DFT results

As measured, Na2MoO4 (Fd-3m) has a density of 3.6 g/cm³ (cubic, H1_1 type). Calculations on spinel Na2MoO4 with r2SCAN yield a crystallographic density Dx of 3.67 g/cc, a decomposition energy (negative if stable) of -103 meV per atom and a cohesion energy of 4.97 eV per atom. With r2SCAN, we obtain for Sn23O44 [C2/m] a crystallographic density Dx of 6.74 g/cc, a decomposition energy (negative if stable) of 8 meV per atom and a cohesion energy of 4.82 eV per atom. With r2SCAN, we obtain for Ba4Zn4Sn18Ge [I-43m] a crystallographic density Dx of 6.09 g/cc, a decomposition energy (negative if stable) of 1 meV per atom and a cohesion energy of 3.13 eV per atom. Calculations on YNb3O6 [P-62m] with r2SCAN yield a crystallographic density Dx of 6.02 g/cc, a decomposition energy (negative if stable) of -26 meV per atom and a cohesion energy of 7.04 eV per atom. In experiments on GeS (amorphous), the density is 3.31 g/cm³ (freshly precipitated powder). Calculations on GeS [Cmcm] with rev-vdW-DF2 yield a crystallographic density Dx of 4.31 g/cc and a decomposition energy (negative if stable) of 43 meV per atom. Calculations on TiW2C3 [R-3m] with r2SCAN yield a crystallographic density Dx of 12.32 g/cc, a cohesion energy of 7.62 eV per atom and a Fermi-level density of states of 0.226 per eV per atom. With r2SCAN, we obtain for Li5Ni4GaTi2O12 [C2] a crystallographic density Dx of 4.98 g/cc, a decomposition energy (negative if stable) of 30 meV per atom and a cohesion energy of 5.20 eV per atom. Calculations on Hg2PoTe [I-42d] with r2SCAN+rVV10 yield a crystallographic density Dx of 8.43 g/cc, a decomposition energy (negative if stable) of 15 meV per atom, a cohesion energy of 1.70 eV per atom and a Fermi-level density of states of 0.01 per eV per atom.